First-principles data

Q: What does r2SCAN+rVV10 give for ZrTiGe (P4/nmm)?
A: The formation energy is -0.49 eV/atom.

Task: estimate the HSE result for Sb3GaN2As2 (Cmm2).
Answer: formation energy 0.49 eV/atom

Q: What does SCAN give for ordered Ge0.2Si0.8 (C2/m) (remark: doubtful: it includes the strain energy of another functional's geometry)?
A: The formation energy is 0.01 eV/atom.

Task: estimate the PET-MAD-S 1.6+D3(BJ) (machine-learned potential) result for MgBeSe2 (I-42d).
Answer: formation energy -1.16 eV/atom